At the DFT-HSE06 level, CoAuCuSn3 [P-3m1] shows a computed band gap of 0.00 eV.
At the DFT-PBEsol level, a (010) slab of CsVCl6 [C2/m] (13.8 Å slab) shows an ionization energy of 7.04 eV.
At the r2SCAN+rVV10 level, a free-standing 2D crystal of NiCl2 [P63mc] (thickness of 3 layers) shows a magnetic moment of 0.67 μB per atom.
According to DFT-r2SCAN, Ti6CoRu7Al2 [C2] has a density of states within about 0.4 eV of the Fermi level of 0.264 states/eV per atom and an energy of mixing from Ti3Ru4Al and Ti3Co4Al in the I4/mmm structure of -0.373 meV/atom.
At the DFT-PBEsol level, a (11-20) slab of MgSnF6 [R-3] (13.3 Å slab) shows an ionization energy of 9.48 eV.
At the SevenNet-0 (machine-learned potential) level, HfGeSi2O8 [Cmm2] shows a lowest optical phonon at the zone centre (negative if imaginary) of 102.9 cm⁻¹.
According to r2SCAN+SOC, neutral antisite Ir on the Mg sublattice in MgIr2In [P4/mmm] (32 atoms per supercell) has a density of states within about 0.4 eV of the Fermi level of 0.378 states/eV per atom.
According to DFT-HSE06, a (001) slab of SrCa2Te3 [Immm] (20.4 Å slab) has an ionization energy of 4.85 eV.
According to DFT-r2SCAN, PtSSe [P3m1] has a density of states within about 0.4 eV of the Fermi level of 0.077 states/eV per atom.
According to DFT-r2SCAN, Fe substituting for W in VWGeSi3 [Amm2] (1 in 6) has a substitution energy of 1.08 eV.
According to DFT-r2SCAN, a neutral Xe interstitial in Cd2Zn2S3Se [P3m1] (32 atoms per supercell) has a largest shift of a host atom of 1.601 Å.
At the DSH level, a neutral Ag-on-Na antisite in NaAg3S2 [Fd-3m] (24-atom cell) shows a computed widest gap near the Fermi level of 1.644 eV and a computed gap between filled and empty levels of 1.644 eV.
According to DFT-r2SCAN, a neutral vanadium vacancy in ZrTaV4 [F-43m] (relative to the pure elements, supercell of 24 atoms) has a formation energy of 2.23 eV.
At the revTPSS level, a (100) slab of stishovite (SiO2) [P42/mnm] (4.2 Å slab) shows an ionization energy of 8.92 eV. In the lab, SiO2 (amorphous) shows an ionisation energy of 9.4 eV.
According to DFT-PBEsol, a (11-20) slab of HgZn2S2Se [P3m1] (7.9 Å slab) has an electron affinity of 4.31 eV.
At the r2SCAN+SOC level, Au7Ag2In2 [C2/m] (remark: doubtful: it includes the strain energy of another functional's geometry) shows a formation energy of -0.10 eV per atom.